DFT results

With r2SCAN ΔSCF on r2SCAN+rVV10 geometries, we obtain for a Cl atom (in Cl3Hf; bonded to Hf; accepting an H bond from O; Cl-Hf 2.40 Å; one of 2 alike) of the adsorbed product of the step O-H* + HfCl4 → O-HfCl3* + HCl on hydroxylated α-Al₂O₃(0001) (15.3 bridging OH/nm²) (coverage = 0.73/nm2) (remark: not checked against measurements; the product may have lower forms) a Cl 2p3/2 core-electron binding energy shift (ΔCEBE) relative to Cl bound to Hf in an isolated HfCl₄ molecule of -3.26 eV, a Cl 2p3/2 initial-state shift vs. Hf-bound Cl in HfCl₄(g) of -2.42 eV and a Cl 2p3/2 BE shift due to final-state effects, referenced to Cl bound to Hf in HfCl₄ vapor of -0.84 eV.

Calculations on the gas-phase ion-pair formation e⁻ + RuCp(allyl) → Ru(allyl)⁺ + Cp⁻ + e⁻ with ωB97M-V//ωB97X-D3(BJ) (remark: not checked against measurements) yield a thermochemical threshold Eth(0 K) of 9.05 eV.